Crystal & Space group & Theory & Remark & Result \\
\hline
rhombohedral Ga$_5$Al$_3$P$_8$ & R3m & r2SCAN meta-GGA & - & ΔH$_f$ -0.61 eV atom⁻¹ \\
BaSr2Sb2 & P-3m1 & DFT (PBEsol) & - & minimum optical phonon frequency ω$_{min}$ at the Γ point (imaginary modes negative) 71.52 cm^-1 \\
GaSb3Se3Te3 & Pm & HSE06 hybrid DFT & doubtful: so small a gap may close between the k-points & calculated E$_{gap}$ 0.08 eV \\
tetragonal Ta$_2$Pd & P4/nmm & MS-PBEl & - & N(E) within ~0.2 eV of E$_F$ 0.782 states/eV per atom \\
orthorhombic Mg$_2$CdZnS$_4$ & Amm2 & HSE06 hybrid DFT & - & calculated E$_{gap}$ 3.34 eV \\
KTaF6 & R-3m & r2SCAN meta-GGA & without LO-TO splitting & highest Γ-point phonon frequency 693 cm^-1 \\
Pd3In2 & I4/mmm & optB88-vdW & doubtful: it includes the strain energy of another functional's geometry & ΔH$_f$ -0.44 eV atom⁻¹ \\
rhombohedral InAl$_5$N$_4$P$_2$ & R3 & TM & - & V/N 14.9 Å^3/atom \\
monoclinic MgCdHg$_2$Se$_4$ & Pm & r2SCAN meta-GGA & - & directionally averaged hole effective mass (harmonic mean) 0.211 m₀ \\
orthorhombic HfSi$_2$GeSe$_8$ & Cmm2 & HLE17 & - & N(E) within ~0.4 eV of E$_F$ 0.438 states/eV per atom \\
tetragonal Sr$_2$SiO$_4$ & I4/mmm & r2SCAN meta-GGA & without LO-TO splitting & highest Γ-point phonon frequency 622 cm^-1 \\
orthorhombic AuC$_2$N$_3$ & Cmcm & PET-OMAD-S+D3(BJ) (machine-learned potential) & - & bulk modulus K 30 GPa \\
tetragonal Cu$_2$HgPbS$_4$ & I-42m & r2SCAN meta-GGA & - & mass density 6.200 g/cm3; mean nearest-neighbour (NN) spacing 2.371 Å; lattice constant a 5.628 Å; lattice constant c 11.21 Å; mean Pb-site bond distance (CN = 4) 2.605 Å \\
tetragonal PtAl$_4$Si & P4/mmm & DFT (PBEsol) & - & stiffness matrix element C33 143.8 GPa; stiffness matrix element C44 82.71 GPa; orientationally averaged unscreened plasma frequency 4.771 eV; free-carrier plasma energy in the ab plane 4.887 eV; ω$_p$ ∥ c 4.532 eV; direction-averaged ρλ 18.00 10⁻¹⁶ Ω m² \\
rhombohedral CsNbBr$_6$ & R-3m & DD-r2SCANH & - & calculated E$_g$^dir 3.326 eV \\
cubic Mg$_3$SnO & Pm-3m & DFT-LDA & without LO-TO splitting & highest Γ-point phonon frequency 335 cm^-1 \\